DFT results

Q: What does DFT-r2SCAN give for F on N's site at the threading edge (a-type) dislocation in GaN in P63mc (Burgers vector 1/3⟨11-20⟩, line along [0001], glide plane (1-100), core structure: 5/7 ring, one defect per 10.4 Å of line) (remark: not checked against measurements)?
A: The charge transition level ε(+2/0) in the bulk, relative to the VBM is 2.10 eV.

Q: What does r2SCAN+rVV10 give for layered hexagonal Al0.75Sc0.25N, held flat, with Hf substituted on 6.25% of cation sites and 2.08% of cation sites left vacant for charge compensation (epitaxially strained to the (0001) plane of the wurtzite phase at +1% biaxial strain, single Al32Sc12Hf3N48 SQS)?
A: The Bader charge of Al (average) is 2.52 e, the Bader charge of Sc (average) is 1.87 e, the Bader charge of Hf (average) is 2.33 e and the Bader charge of N (average) is -2.29 e.

Q: What does DFT-r2SCAN give for Cr on Sn's site in rutile SnO2 in P42/mnm (net spin 1 μB at charge +1 and 2 μB at charge 0) (remark: the spin is unsure; such energies were too low in their lab check)?
A: The vertical transition energy for radiative electron capture, initial charge state +1 is 0.91 eV and the E_opt (vertical), hole photoionization to the valence band from charge +1 is 0.87 eV.

Q: What does r2SCAN ΔSCF on r2SCAN+rVV10 geometries give for an N atom (bonded to 2 H and N, and to Al of the surface) of intact adsorbed N2H4 on bare Al(111) surface (adsorbate coverage of 0.91 per nm²) (remark: not checked against measurements)?
A: The vacuum-referenced N 1s binding-energy shift (work function of the adsorbate-free surface added) vs. gas-phase N2H4 (N bonded to 2 H and N) is -0.62 eV, the N 1s core-level shift in the initial-state approximation (referenced to N bonded to 2 H and N in gas-phase N2H4, with the pre-adsorption work function added) is 2.72 eV and the final-state part of ΔBE(N 1s) vs. N bonded to 2 H and N in N2H4(g) (work function Φ of the adsorbate-free surface added) is -3.34 eV.

Task: estimate the PBEsol on r2SCAN geometries result for Be at an Ni site in a-Ni60Nb40 (site average) (remark: not checked against measurements; a learned potential made the glass; only 2 sites gave a value).
Answer: substitution energy with bulk Be and bulk Ni as reference states 0.07 eV

Task: estimate the r2SCAN molecular dynamics result for one impact of a neutral 25 eV Ne atom on amorphous Si3N4 bearing fluorine and NH in a rearranged geometry (perpendicular incidence, path 1.77 Å from H lying 0.7 Å above the top and 1.30 Å from N lying at the top itself, slab temperature 0 K, depths referenced to the highest host atom, positive downward) (remark: one trajectory, not a mean; a learned potential made the glass).
Answer: ΔPE at 26.5 fs 12.62 eV, ΔPE at 36.4 fs 11.11 eV, ΔPE at 53.6 fs 12.51 eV, ΔPE at 70.6 fs 10.38 eV, ΔPE at 88.8 fs 9.02 eV and ΔPE at 106.4 fs 9.77 eV

Task: estimate the r2SCAN+rVV10 result for the reaction Zn-O + CH3OH → Zn-OCH3 + H-O of one molecule with one Zn-O bond in amorphous-phase InGaZnO4 (for one 1.97 Å Zn–O bond chosen for a low-energy transition state, attacked Zn bonded to 4 O, leaving O bonded to 2 Zn and 2 In at 84°, 113° and 166° to that bond) (remark: not checked against measurements; a learned potential made the glass; other bonds change too; the search is unsure in glasses with a metal).
Answer: pre-reactive complex energy relative to the separated reactants (free molecule and empty glass) 0.75 eV

Task: estimate the r2SCAN on HSE06 geometries result for Au on Si's site in 4H-SiC in P63mc (4H polytype, charge -2, spin 1/2, on the hexagonal site of Si, about Cs symmetry).
Answer: total spin population on the Au atoms 0.24 electrons, total spin population on the C atoms 0.68 electrons and total spin population on the Si atoms 0.08 electrons